First-principles data

DD-RSH-CAM predicts that V_Mg in double perovskite lanthanum magnesium titanate has a (2+/2-) defect level above the top of the valence band of 1.78 eV and a (2+/2-) defect level below the bottom of the conduction band of 4.46 eV.
r2SCAN+rVV10 gives the (0 0 1) facet of In2(C2O4)(SeO3)2·4H2O (P-1) (O termination above O and H) a Δz of surface O (positive away from the slab center) of 0.09 Å.
DFT-r2SCAN gives the (1 0 -1) facet of Mo8P5 (Pm) (half a layer of P termination above Mo) a WF of 4.4 eV.
r2SCAN with HSE06 band edges gives S_N in w-boron nitride (in the growth that favours it most) a formation energy at the VBM for charge state +1 of 1.72 eV and a formation energy at the VBM for charge state -1 of 13.33 eV.
DFT-HSE06 predicts that O on As's site next to O on As's site in zinc-blende AlAs (F-43m) (remark: shallow levels aren't counted) has a most positive stable net charge of 2 e.
DFT-HSE06 predicts that Cl_O in ordered Cd0.5Zn0.5O (Pna2_1) (site 4a at 0.1 0.14 0.41) has a (+/0) defect level above the top of the valence band of 1.58 eV and a (+/0) defect level below the bottom of the conduction band of 0.02 eV.
r2SCAN+rVV10 gives In2HfI4Cl2 (C2/m) a single-layer ionization energy (IE) of 6.17 eV, an E_vac − E_CBM (monolayer) of 4.00 eV, an out-of-plane distance between a layer's outermost nuclei of 3.32 Å, an interlayer distance in the bulk crystal of 6.24 Å and a shortest interlayer contact of 3.62 Å.
r2SCAN on a learned potential's paths predicts that migration of the aluminum interstitial in Al5C3N (P6_3mc) (ion charge: 3, path: the easiest) has an activation energy for migration of 0.76 eV.
r2SCAN with HSE06 band edges gives K_i in KNb3O8 (potassium triniobate) (Cmcm) (in the growth that favours it most) (remark: further charges may be stable) a formation energy at the VBM for charge state +1 of -2.95 eV.
r2SCAN with HSE06 band edges gives interstitial O in CaZnO2 (Pna21) a (0/-) defect level above the top of the valence band of 1.96 eV, a (0/-) defect level below the bottom of the conduction band of 1.88 eV, a (-/2-) defect level above the top of the valence band of 2.31 eV and a (-/2-) defect level below the bottom of the conduction band of 1.53 eV.
r2SCAN with HSE06 band edges predicts that Cl_O in Y3BiO7 (P-1) (site 2i at 0.07 0.65 0.62) (remark: further charges may be stable) has a (+/-) defect level above the top of the valence band of 1.84 eV and a (+/-) defect level below the bottom of the conduction band of 1.21 eV.
DFT-r2SCAN gives the (1 0 2) facet of Y2RuZn (P4/mmm) (Y termination above RuZn) a Δz of surface Y (positive away from the slab center) of 0.21 Å.